Calculated properties

Task: estimate the r2SCAN+rVV10 result for AgBO2 [C2/c].
Answer: calculated Eg (direct) 1.989 eV

Task: estimate the HSE06 result for a (110) slab of Rb2LiAlH6 [Fm-3m] (11.3 Å film).
Answer: calculated Eg (direct) 3.187 eV

Q: What does HSE06 give for Cd2STe [Pmc21]?
A: The calculated Eg (direct) is 1.490 eV.

Task: estimate the HSE06 result for ScIn2N3 [P3m1].
Answer: calculated Eg (direct) 1.697 eV

Q: What does HISS give for a (11-20) slab of CsScS2 [P63/mmc] (5.7 Å film)?
A: The calculated Eg (direct) is 3.057 eV.

Q: What does HISS+SOC give for the (100) surface of MgPb4Se5 [C2/m] (6.1 Å film)?
A: The calculated Eg (direct) is 1.333 eV.

Task: estimate the rev-vdW-DF2 result for pyrite-type GeN2 [Pa-3].
Answer: calculated Eg (direct) 2.539 eV

Q: What does PBEsol give for a (010) slab of In3P2As [Cc] (6.3 Å film)?
A: The calculated Eg (direct) is 0.923 eV.

Task: estimate the HSE06 result for a (111) slab of Mg2RuH6 [Fm-3m] (11.4 Å film).
Answer: calculated Eg (direct) 4.509 eV

Task: estimate the HISS result for a (11-20) slab of CsRbCd2P2 [P-3m1] (6.6 Å film).
Answer: calculated Eg (direct) 1.532 eV

Q: What does HISS give for a (101) slab of Ca3W2N6 (about 8 Å thick (on the ordered crystal's own axes), with P for the outermost N)?
A: The calculated Eg (direct) is 1.569 eV.

Task: estimate the HSE06 result for a (110) slab of Ba4P2O [Cmce] (6.5 Å film).
Answer: calculated Eg (direct) 1.277 eV